crystal; symmetry; case; theory; result
Sc4Pd3Zn(100) slab; P4/mmm, #123; terminated by 4 Sc over Pd3Zn and, on the other side, terminated by Pd3Zn over 4 Sc; r²SCAN; "γ_avg 1.68 J m⁻²; directionally averaged mean tensile surface stress f 1.0 N/m"
alpha-GaN; -; interstitial lithium next to phosphorus replacing nitrogen; r²SCAN; binding energy for (P_N-Li_i) (q = +1) from P_N (q = 0) + Li_i (q = +1) (energy cost of separating the pair) 0.24 eV